Computed values

Compound, Space group, Case, Functional, Remark, Result
CuAl, #166, "+1% biaxial strain in the (10-10) plane, other dimensions held", PBE, doubtful, mean Fermi velocity ⟨v_F⟩ 7.670 10⁵ m/s
SbAlP2, R3m, -, PBEsol, -, mean Fermi velocity ⟨v_F⟩ 4.259 10⁵ m/s; stiffness matrix element C11 89.76 GPa; stiffness matrix element C12 38.91 GPa; stiffness matrix element C13 14.17 GPa; stiffness matrix element C33 43.41 GPa; stiffness matrix element C44 -20.70 GPa
NiCu3, #139, +1% uniaxial strain along [100], WC, -, mean Fermi velocity ⟨v_F⟩ 5.510 10⁵ m/s
SnCuNi2, #187, -, RPBE, doubtful, mean Fermi velocity ⟨v_F⟩ 4.185 10⁵ m/s
ZnPdMg2, #123, -1% uniaxial strain along [110], PBEsol, doubtful, mean Fermi velocity ⟨v_F⟩ 9.435 10⁵ m/s
CoZnO2, P3m1, "-3% biaxial strain in the (0001) plane, other dimensions held", LDA, not the ground state, mean Fermi velocity ⟨v_F⟩ 2.110 10⁵ m/s; spin polarisation in the vicinity of the Fermi level -16.69 %; largest local spin magnetic moment μ_spin 1.803 μ_B; strain energy 21.43 meV per atom; ⟨σ_∥⟩ (tension positive) -11.18 GPa
AlMo, #65, +1.5% uniaxial strain along [100], rSCAN, doubtful, mean Fermi velocity ⟨v_F⟩ 6.412 10⁵ m/s
PdCa, #221, on the lattice of CaHg, r2SCAN, doubtful, mean Fermi velocity ⟨v_F⟩ 7.242 10⁵ m/s
Heusler MnFe2Al, Fm-3m, -, LDA, not the ground state, mean Fermi velocity ⟨v_F⟩ 1.103 10⁵ m/s; largest local spin magnetic moment μ_spin 2.102 μ_B
ZrTiN2, P-6m2, started as P3m1, PBE, doubtful, mean Fermi velocity ⟨v_F⟩ 4.100 10⁵ m/s
B2 LiAg, -, -, PBE, doubtful, mean Fermi velocity ⟨v_F⟩ 8.931 10⁵ m/s
1T-PtTe2, -, -, LDA, doubtful, mean Fermi velocity ⟨v_F⟩ 5.599 10⁵ m/s